Computed values

compound, symmetry, case, observed, method, formation energy per atom [eV/atom]
La2GdO4Cl, P4/mmm, -, -, r2SCAN+rVV10, -3.58
Mn7Bi8, P-3m1, -, -, r2SCAN+rVV10, -0.02
PbS, P63/mmc, -, "PbS (Fm-3m): formation enthalpy -100 kJ/mol, or -0.518 eV/atom (298 K)", r2SCAN+rVV10, -0.58
Na3YCu2Se4, P21/m, -, -, hybrid DFT (HSE06), -1.20
Ho(OH)2Cl, P21/m, -, -, optB86b-vdW, -2.25
Li2Hf3O7, P21/m, -, -, hybrid DFT (HSE06), -3.13
La-Pd-Sn compound La2Pd2Sn, P4/mbm, -, -, DFT (r2SCAN), -0.95
Si7O2N7H3, P1, -, -, DFT-PBEsol, -1.22
CaIr2As2, I4/mmm, no spin, -, DFT (r2SCAN), -0.63
K2CuP (potassium copper phosphide), P3121, -, -, hybrid DFT (HSE06), -0.29
K3Fe2Si2O8, P-4, -, -, DFT-PBE, -2.02
WMoF6 (tungsten molybdenum fluoride), P4/mmm, -, -, r2SCAN+U, -2.62